First-principles data

1. a-InGaZnO₄ containing one V_O (cooling rate = 270 K/ps), sample #5, 168 atoms: HISS + transition-state theory with r2SCAN prefactors (remark: a learned potential made the glass; not checked against measurements; the highest saddle's energy is only estimated; corrected for the glass's own relaxation; a lower path may be missing) log10 D (cm²/s) at 100 °C, E_F at the CBM, with trapping in charge state 0 -30.6, log10 D (cm²/s) at 200 °C, E_F at the CBM, with trapping in charge state 0 -24.3, log10 D (cm²/s) at 300 °C, E_F at the CBM, with trapping in charge state 0 -20.3, log10 D (cm²/s) at 400 °C, E_F at the CBM, with trapping in charge state 0 -17.5
2. oxygen vacancy in amorphous Ga–Zn–O (Ga:Zn = 5:1), sample #8, 174 atoms: HSE06 (relaxed in HSE06) + transition-state theory with r2SCAN prefactors (remark: a learned potential made the glass; not checked against measurements) log10 D (cm²/s) at 100 °C, E_F at the CBM, with trapping in charge state 0 -32.2, log10 D (cm²/s) at 200 °C, E_F at the CBM, with trapping in charge state 0 -25.6, log10 D (cm²/s) at 300 °C, E_F at the CBM, with trapping in charge state 0 -21.4, log10 D (cm²/s) at 400 °C, E_F at the CBM, with trapping in charge state 0 -18.4
3. oxygen vacancy in amorphous Ga–Zn–O (Ga:Zn = 1:5), sample #1, 150 atoms: r2SCAN + transition-state theory (remark: a learned potential made the glass; not checked against measurements) defect diffusivity at 100 °C in charge state +2, as log10(D in cm²/s) -21.1, defect diffusivity at 200 °C in charge state +2, as log10(D in cm²/s) -17.0, defect diffusivity at 300 °C in charge state +2, as log10(D in cm²/s) -14.3, defect diffusivity at 400 °C in charge state +2, as log10(D in cm²/s) -12.4
4. O vacancy in amorphous In–Ga–Zn–O with a cation ratio In:Ga:Zn of 1:4:1, sample #8, 174 atoms: HSE06 + transition-state theory with r2SCAN prefactors (remark: a learned potential made the glass; not checked against measurements) log10 D (cm²/s) at 100 °C, E_F at the CBM, with trapping in charge state 0 -20.9, log10 D (cm²/s) at 200 °C, E_F at the CBM, with trapping in charge state 0 -16.6, log10 D (cm²/s) at 300 °C, E_F at the CBM, with trapping in charge state 0 -13.7, log10 D (cm²/s) at 400 °C, E_F at the CBM, with trapping in charge state 0 -11.7
5. amorphous Ga₂O₃ containing an H_i defect, sample #4, 180 atoms: HISS + transition-state theory with r2SCAN prefactors (remark: a learned potential made the glass; the activation energy is too high, to judge by measurements) defect diffusivity at 100 °C in charge state +1, as log10(D in cm²/s) -20.2, defect diffusivity at 200 °C in charge state +1, as log10(D in cm²/s) -16.2, defect diffusivity at 300 °C in charge state +1, as log10(D in cm²/s) -13.6, defect diffusivity at 400 °C in charge state +1, as log10(D in cm²/s) -11.7
6. hydrogen interstitial (H_i) in amorphous Ga-Zn oxide with Ga:Zn = 1:2, sample #7, 156 atoms: HISS + transition-state theory with r2SCAN prefactors (remark: a learned potential made the glass; the activation energy is too high, to judge by measurements) log10 D (cm²/s) at 100 °C, E_F at the CBM, with trapping in charge state -1 -22.0, log10 D (cm²/s) at 200 °C, E_F at the CBM, with trapping in charge state -1 -17.7, log10 D (cm²/s) at 300 °C, E_F at the CBM, with trapping in charge state -1 -14.8, log10 D (cm²/s) at 400 °C, E_F at the CBM, with trapping in charge state -1 -12.8
7. hydrogen interstitial (H_i) in amorphous In-Ga oxide with In:Ga = 1:2, sample #4, 180 atoms: DD-PBE0 + transition-state theory with r2SCAN prefactors (remark: a learned potential made the glass; the activation energy is too high, to judge by measurements) defect diffusivity at 100 °C in charge state +1, as log10(D in cm²/s) -22.4, defect diffusivity at 200 °C in charge state +1, as log10(D in cm²/s) -18.1, defect diffusivity at 300 °C in charge state +1, as log10(D in cm²/s) -15.2, defect diffusivity at 400 °C in charge state +1, as log10(D in cm²/s) -13.2
8. interstitial H in amorphous In-Ga oxide (In:Ga = 1:5), 180-atom sample no. 5: HISS + transition-state theory with r2SCAN prefactors (remark: a learned potential made the glass; the activation energy is too high, to judge by measurements) log10 D (cm²/s) at 100 °C, E_F at the CBM, with trapping in charge state -1 -20.1, log10 D (cm²/s) at 200 °C, E_F at the CBM, with trapping in charge state -1 -16.0, log10 D (cm²/s) at 300 °C, E_F at the CBM, with trapping in charge state -1 -13.3, log10 D (cm²/s) at 400 °C, E_F at the CBM, with trapping in charge state -1 -11.5
9. interstitial H in amorphous In-Ga-Zn oxide (In:Ga:Zn = 2:1:3), mean over samples: HISS + transition-state theory with r2SCAN prefactors (remark: a learned potential made the glass; the activation energy is too high, to judge by measurements) defect diffusivity at 100 °C in charge state +1, as log10(D in cm²/s) -19.9, defect diffusivity at 200 °C in charge state +1, as log10(D in cm²/s) -15.9, defect diffusivity at 300 °C in charge state +1, as log10(D in cm²/s) -13.3, defect diffusivity at 400 °C in charge state +1, as log10(D in cm²/s) -11.5
10. hydrogen interstitial (H_i) in amorphous Ga-Zn oxide with Ga:Zn = 1:1, sample #7, 162 atoms: HSE06 (relaxed in HSE06) + transition-state theory with r2SCAN prefactors (remark: a learned potential made the glass; the activation energy is too high, to judge by measurements) log10 D (cm²/s) at 100 °C, E_F at the CBM, with trapping in charge state -1 -18.9, log10 D (cm²/s) at 200 °C, E_F at the CBM, with trapping in charge state -1 -15.2, log10 D (cm²/s) at 300 °C, E_F at the CBM, with trapping in charge state -1 -12.8, log10 D (cm²/s) at 400 °C, E_F at the CBM, with trapping in charge state -1 -11.1
11. O vacancy in amorphous In–Ga–Zn–O with a cation ratio In:Ga:Zn of 1:3:2, sample #4, 168 atoms: HISS + transition-state theory with r2SCAN prefactors (remark: a learned potential made the glass; not checked against measurements; corrected for the glass's own relaxation) defect diffusivity at 100 °C in charge state +2, as log10(D in cm²/s) -26.6, defect diffusivity at 200 °C in charge state +2, as log10(D in cm²/s) -21.1, defect diffusivity at 300 °C in charge state +2, as log10(D in cm²/s) -17.5, defect diffusivity at 400 °C in charge state +2, as log10(D in cm²/s) -15.0
12. H interstitial in amorphous In-Ga-Zn-O (In:Ga:Zn = 1:2:1), sample #4, 171 atoms: DD-PBE0 + transition-state theory with r2SCAN prefactors (remark: a learned potential made the glass; the activation energy is too high, to judge by measurements) defect diffusivity at 100 °C in charge state +1, as log10(D in cm²/s) -20.1, defect diffusivity at 200 °C in charge state +1, as log10(D in cm²/s) -16.2, defect diffusivity at 300 °C in charge state +1, as log10(D in cm²/s) -13.6, defect diffusivity at 400 °C in charge state +1, as log10(D in cm²/s) -11.9
13. an O vacancy in amorphous In-Ga-Zn oxide (In:Ga:Zn = 5:1:3), 168-atom sample no. 4: HISS + transition-state theory with r2SCAN prefactors (remark: a learned potential made the glass; not checked against measurements; the highest saddle's energy is only estimated; corrected for the glass's own relaxation) defect diffusivity at 100 °C in charge state +2, as log10(D in cm²/s) -26.1, defect diffusivity at 200 °C in charge state +2, as log10(D in cm²/s) -20.9, defect diffusivity at 300 °C in charge state +2, as log10(D in cm²/s) -17.4, defect diffusivity at 400 °C in charge state +2, as log10(D in cm²/s) -15.0
14. oxygen vacancy in amorphous In–Ga–O (In:Ga = 2:1), sample #3, 180 atoms: HSE06 + transition-state theory with r2SCAN prefactors (remark: a learned potential made the glass; not checked against measurements) log10 D (cm²/s) at 200 °C, E_F at the CBM, with trapping in charge state 0 -13.7, log10 D (cm²/s) at 300 °C, E_F at the CBM, with trapping in charge state 0 -11.3, log10 D (cm²/s) at 400 °C, E_F at the CBM, with trapping in charge state 0 -9.6
15. O vacancy in amorphous In–Ga–Zn–O with a cation ratio In:Ga:Zn of 2:3:1, sample #8, 174 atoms: HISS + transition-state theory with r2SCAN prefactors (remark: a learned potential made the glass; not checked against measurements; the highest saddle's energy is only estimated; corrected for the glass's own relaxation) log10 D (cm²/s) at 100 °C, E_F at the CBM, with trapping in charge state 0 -21.8, log10 D (cm²/s) at 200 °C, E_F at the CBM, with trapping in charge state 0 -17.4, log10 D (cm²/s) at 300 °C, E_F at the CBM, with trapping in charge state 0 -14.6, log10 D (cm²/s) at 400 °C, E_F at the CBM, with trapping in charge state 0 -12.5
16. an O vacancy in amorphous In-Zn oxide (In:Zn = 1:3), mean over samples: HSE06 + transition-state theory with r2SCAN prefactors (remark: a learned potential made the glass; not checked against measurements) defect diffusivity at 100 °C in charge state +2, as log10(D in cm²/s) -18.5, defect diffusivity at 200 °C in charge state +2, as log10(D in cm²/s) -14.8, defect diffusivity at 300 °C in charge state +2, as log10(D in cm²/s) -12.4, defect diffusivity at 400 °C in charge state +2, as log10(D in cm²/s) -10.8